clean Ru(0001) surface, bis(2,4-dimethylpentadienyl)ruthenium adsorbed on a full inhibitor layer of bis(dimethylamino)dimethylsilane (bound by SiMe2(NMe2)2 → SiC6H17N2* + ½ H2; 1.9 per nm²), less one molecule per cell,, 1.57 nm² cell, gas at 10 Pa
functional: transition-state theory on optB88-vdW//r2SCAN+rVV10
remark: not checked against measurements; with estimated vibrations
common logarithm of the fraction of sites occupied by the intact molecule at equilibrium at 250 °C, disregarding reactions: -10.4

amorphous Al2O3 with 7.2 OH per nm², trichloro(cyclopentadienyl)hafnium adsorbed, 1.11 nm² cell, gas at 10 Pa
functional: transition-state theory on ωB97M-V//r2SCAN+rVV10
remark: not checked against measurements; includes a surface proton's move; one patch of a glass that a learned potential made; the slab has a lower form
common logarithm of the fraction of sites occupied by the intact molecule at equilibrium at 250 °C, disregarding reactions: 0.0

amorphous SiO2 with 4.1 OH per nm², MoF6 adsorbed on a full inhibitor layer of ethanol (bound by EtOH + OH* → C2H5O* + H2O; 3.4 per nm²), less one molecule per cell,, 1.45 nm² cell, gas at 10 Pa
functional: transition-state theory on HSE06-D3(BJ)//r2SCAN+rVV10
remark: not checked against measurements; one patch of a glass that a learned potential made; the slab has a lower form; with estimated vibrations
common logarithm of the fraction of sites occupied by the intact molecule at equilibrium at 400 °C, disregarding reactions: -9.5

a-HfO2 with a surface OH coverage of 6.7 per nm², tetrakis(ethylmethylamido)hafnium adsorbed on a full inhibitor layer of trimethoxy(propyl)silane (bound by Si(nPr)(OMe)3 + H* → SiC5H13O2* + CH4O; 2.5 per nm²), 1.19 nm² cell, gas at 10 Pa
functional: transition-state theory on ωB97M-V//r2SCAN+rVV10
remark: not checked against measurements; one patch of a glass that a learned potential made; with estimated vibrations
common logarithm of the fraction of sites occupied by the intact molecule at equilibrium at 250 °C, disregarding reactions: -9.3

TiN(111), with a full layer of O in the places of the next N, and H on one O in three, carrying the product of O-H* + MoO2Cl2 → O-MoO2Cl* + HCl, H2 adsorbed, 0.93 nm² cell, gas at 10 Pa
functional: transition-state theory on rev-vdW-DF2//r2SCAN+rVV10
remark: not checked against measurements; includes a surface proton's move
common logarithm of the fraction of sites occupied by the intact molecule at equilibrium at 250 °C, disregarding reactions: -11.3

bare Mo(110), Mo(CO)6 adsorbed on a full inhibitor layer of isopropanol (bound by iPrOH → C3H7O* + ½ H2; 3.9 per nm²), less one molecule per cell,, 1.54 nm² cell, gas at 10 Pa
functional: transition-state theory on optB88-vdW//r2SCAN+rVV10
remark: not checked against measurements; with estimated vibrations
common logarithm of the fraction of sites occupied by the intact molecule at equilibrium at 250 °C, disregarding reactions: -9.4

amorphous Si3N4 with 4.3 NH2 and 4.3 NH per nm², (diisopropylamino)silane adsorbed, 1.16 nm² cell, gas at 10 Pa
functional: transition-state theory on ωB97M-V//r2SCAN+rVV10
remark: not checked against measurements; one patch of a glass that a learned potential made; the slab has a lower form
common logarithm of the fraction of sites occupied by the intact molecule at equilibrium at 250 °C, disregarding reactions: -7.0

AlN(0001) with a mixed 3:1 NH2:NH3 termination, one group on every top Al atom, bis(cyclopentadienyl)dimethylhafnium adsorbed, 1.00 nm² cell, gas at 10 Pa
functional: transition-state theory on rev-vdW-DF2//r2SCAN+rVV10
remark: not checked against measurements; the polar slab has an unscreened field
common logarithm of the fraction of sites occupied by the intact molecule at equilibrium at 250 °C, disregarding reactions: -8.5

a-TiO2 with a surface OH coverage of 4.1 per nm², tetrakis(dimethylamido)hafnium adsorbed on a full inhibitor layer of (dimethylamino)trimethylsilane (bound by SiMe3(NMe2) + H* → SiC3H9* + C2H7N; 3.4 per nm²), 1.46 nm² cell, gas at 10 Pa
functional: transition-state theory on optB88-vdW//r2SCAN+rVV10
remark: not checked against measurements; one patch of a glass that a learned potential made; with estimated vibrations
common logarithm of the fraction of sites occupied by the intact molecule at equilibrium at 250 °C, disregarding reactions: -7.6

bare WC(0001), ending in W, tetrakis(dimethylamido)hafnium adsorbed, 0.88 nm² cell, gas at 10 Pa
functional: transition-state theory on r2SCAN+rVV10
remark: not checked against measurements
common logarithm of the fraction of sites occupied by the intact molecule at equilibrium at 250 °C, disregarding reactions: 0.0

Cu(100), with half a layer of Cl in fourfold hollows (c(2×2)), H2 adsorbed, 1.01 nm² cell, gas at 10 Pa
functional: transition-state theory on r2SCAN+rVV10
remark: not checked against measurements
common logarithm of the fraction of sites occupied by the intact molecule at equilibrium at 250 °C, disregarding reactions: -6.8

Cu2O(100) surface bearing 5.6 bridging OH groups per nm², representing the native oxide of copper, (cyclopentadienyl)trimethoxohafnium adsorbed, 1.43 nm² cell, gas at 10 Pa
functional: transition-state theory on rev-vdW-DF2//r2SCAN+rVV10
remark: not checked against measurements
common logarithm of the fraction of sites occupied by the intact molecule at equilibrium at 250 °C, disregarding reactions: -9.5

clean C54-TiSi2(001) surface, tetrakis(dimethylamido)hafnium adsorbed on a full inhibitor layer of butylphosphonic acid (bound by BuPO3H2 → PC4H10O3* + H*; 3.8 per nm²), 1.57 nm² cell, gas at 10 Pa
functional: transition-state theory on rev-vdW-DF2//r2SCAN+rVV10
remark: not checked against measurements; the slab has a lower form; with estimated vibrations
common logarithm of the fraction of sites occupied by the intact molecule at equilibrium at 250 °C, disregarding reactions: -9.1

clean W(110) surface, trichloro(cyclopentadienyl)hafnium adsorbed on a full inhibitor layer of acetylacetone (enol) (bound by Hacac → C5H7O2* + ½ H2; 2.7 per nm²), less one molecule per cell,, 1.48 nm² cell, gas at 10 Pa
functional: transition-state theory on r2SCAN+rVV10
remark: not checked against measurements; with estimated vibrations
common logarithm of the fraction of sites occupied by the intact molecule at equilibrium at 250 °C, disregarding reactions: 0.0

hydroxylated monoclinic ZrO2(-111) with 4.5 bridging OH nm⁻², MoO2Cl2 adsorbed on a full inhibitor layer of butylphosphonic acid (bound by BuPO3H2 + OH* → PC4H10O3* + H2O; 4.5 per nm²), less one molecule per cell,, 1.33 nm² cell, gas at 10 Pa
functional: transition-state theory on HSE06-D3(BJ)//r2SCAN+rVV10
remark: not checked against measurements; the reference layer relaxed to a lower form; with estimated vibrations
common logarithm of the fraction of sites occupied by the intact molecule at equilibrium at 400 °C, disregarding reactions: -7.4

clean Co(0001) surface, H2 adsorbed, 0.84 nm² cell, gas at 10 Pa
functional: transition-state theory on optB88-vdW//r2SCAN+rVV10
remark: not checked against measurements
common logarithm of the fraction of sites occupied by the intact molecule at equilibrium at 250 °C, disregarding reactions: -7.5

a-Ta2O5 with a surface OH coverage of 4.7 per nm², tetrakis(ethylmethylamido)hafnium adsorbed, 1.27 nm² cell, gas at 10 Pa
functional: transition-state theory on HSE06-D3(BJ)//r2SCAN+rVV10
remark: not checked against measurements; crowded by its periodic images; one patch of a glass that a learned potential made; the slab has a lower form
common logarithm of the fraction of sites occupied by the intact molecule at equilibrium at 250 °C, disregarding reactions: 0.0